{"compound": "(100) Rb₂HgGeSe₄ surface", "space_group": "I-4", "system": "7.7 Å thick film", "method": "r2SCAN", "ionization potential [eV]": 5.4}
{"compound": "Li₂HfCl₆ (lithium hafnium chloride)", "space_group": "R-3", "system": "two-dimensional crystal, 2-layer", "method": "rVV10", "ionization potential [eV]": 8.2}
{"compound": "Ag₂SnSe₃ (silver tin selenide)", "space_group": "Cmc2₁", "system": "(010) slab, 7.3 Å thick film", "method": "HLE16", "ionization potential [eV]": 7.0}
{"compound": "Hf₂PtS₃Se₃", "space_group": "Cm", "system": "two-dimensional crystal, 1L", "method": "optB88-vdW", "ionization potential [eV]": 5.9}
{"compound": "BeZnS₂ (beryllium zinc sulfide)", "system": "(11-20)-cut slab, ≈7-Å-thick layer, film plane {110} in the underlying cubic frame, outermost S exchanged for Se", "method": "HSE03", "ionization potential [eV]": 6.7}
{"compound": "In₂AlN₃ (indium aluminum nitride)", "space_group": "P-3m1", "system": "(11-20) slab, 9.4 Å thick film", "method": "HISS", "ionization potential [eV]": 5.2}
{"compound": "Mg₂PbS₃ (magnesium lead sulfide)", "space_group": "P-3m1", "system": "(11-20) slab, 9.5 Å thick film", "method": "PBEsol", "ionization potential [eV]": 4.5}
{"compound": "CaPb2Te3", "system": "(010) film, about 10 Å thick, with Sr for the outermost Ca", "method": "HISS", "ionization potential [eV]": 4.7}
{"compound": "Sr₂Ta₂O₇ (strontium tantalum oxide)", "space_group": "C2/m", "system": "(110) slab, 11.2 Å thick film", "method": "HSE12s+SOC", "ionization potential [eV]": 7.3}
{"compound": "(100) Ca₄BiTe₂Br surface", "space_group": "I4/mmm", "system": "15.7 Å thick film", "method": "HISS+SOC", "ionization potential [eV]": 4.1}
{"compound": "ZnVO₃ (zinc vanadium oxide)", "space_group": "P-1", "system": "(001) slab, 19.9 Å thick film", "method": "PBEsol", "ionization potential [eV]": 4.7}
{"compound": "NbTeI3", "space_group": "P2/c", "system": "sheet, 2 layers", "method": "HSE06+D3(BJ)", "ionization potential [eV]": 5.6}